Na2Ni3O5 (P-1)
functional: r2SCAN+U
density: 5.20 g/cc
energy relative to competing phases: 109 meV atom⁻¹

LiTi3N2 (P6_3/mmc), double counting: following, bands: r2scan, kelvin: 600, wavelength: 633
functional: r2SCAN+DMFT at 600 K with no U on the anions, paramagnetic, from the conductivity under 0.5 eV
plasma energy from the DMFT conductivity integrated up to 0.5 eV: 3.63 eV

Sb3Te2Se2 (C2/m)
functional: r2SCAN+rVV10
mean atomic volume: 31 A^3/atom

TlBSe3 (Cc)
functional: HSE06
calculated band-gap energy: 1.6 eV

CsZnAuSe2 (010) surface (Cmme)
functional: r2SCAN
ionization potential (IP): 2.7 eV

CdIn2GeN4 (I-42m)
functional: HSE06
calculated smallest direct gap: 1.14 eV

LiNbO3-type FeInO3 (R3c)
functional: r2SCAN
heat of formation: -1.7 eV/atom

Na2CdGeO4 (I-4)
functional: r2SCAN
mean atomic volume: 14 A^3/atom